First-principles data

[r2SCAN] Nb3As2P (space group Imm2), neutral Nb vacancy (site 2 of 4), 36-atom cell: DOS within ~0.4 eV of E_F = 0.429 states/eV per atom
[AM05] intermetallic Cu6InSn (space group P-6m2): DOS within ~0.4 eV of E_F = 0.288 states/eV per atom
[PBEsol+D3(BJ)] LaAu2GaSi (space group P4/nmm), (100) surface, 10.8 Å film: computed VBM–CBM gap = 0.00 eV
[PBEsol] intermetallic Mo2Rh4CoNi (space group Ima2): net magnetic moment μ = 0.07 μ_B/atom
[rev-vdW-DF2] Ti3C2Si (space group P6_3/mmc), Nb replacing Si (Nb_Si), 1 out of 8: DOS within ~0.4 eV of E_F = 0.364 states/eV per atom
[PET-OMat-S (machine-learned potential)] calcium manganese carbide (CaMn2C2) (space group Fddd): Debye temperature derived from elastic moduli = 568.2 K
[r2SCAN] intermetallic MnFe5Pd3Ni3 (space group Cm), neutral Mn antisite on the Ni site (Mn_Ni) (site 2 of 3), periodic cell with 36 atoms: DOS within ~0.4 eV of E_F = 0.620 states/eV per atom, spin polarisation of the electronic states near the Fermi level = -58.09 %, maximum local spin moment = 3.894 Bohr magnetons
[r²SCAN+rVV10] lanthanum nickel germanide (LaNiGe2) (space group Pnma), (0 0 1) slab, 15.7 Å thick layer: WF = 3.86 eV
[PBEsol+DMFT] intermetallic Mg2MnAu9 (space group P4/mmm): highest long-lived on-site d-electron moment in the paramagnetic (PM) phase = 3.962 Bohr magnetons, maximum short-time (τ = 0) d-shell moment = 4.034 Bohr magnetons
[HSE06] Sc2ZrCo3 (space group P4/mmm): net magnetic moment μ = 0.22 μ_B/atom
[HSE06] nickel rhodium fluoride (NiRhF6) (space group R-3): cell parameter a = 5.067 angstrom, lattice parameter c = 13.51 angstrom
[r2SCAN] manganese silver sulfide (MnAg3S4) (space group I-42m), (1 0 0) slab, 11.2 Å thick layer: net magnetic moment μ = 0.25 μ_B/atom
[r2SCAN] ordered Hf0.5Ti0.5Si0.5Ge0.5O4 (space group Imm2): ΔE_f = -2.90 eV/atom
[vdW-DF-C09] intermetallic Mg4In3Ga2 (space group C2/m), (1 0 0) slab, 9.2 Å thick layer: WF = 3.81 eV
[HSE06] CrO2 (space group Pnma), S substituting for O (site 2 of 2), 12.5% S: maximum local spin moment = 2.585 Bohr magnetons
[MS2] LiRhSe2 (space group P-3m1), (10-10) surface, 6.5 Å film: computed VBM–CBM gap = 0.36 eV